Calculated properties

| formula | symmetry | case | functional | lowest optical phonon at the zone centre (negative if imaginary) [cm⁻¹] |
|---|---|---|---|---|
| BiSbSe2Te | R3m | under biaxial strain of +1.2% in the (0001) plane | DFT-LDA | 51.98 |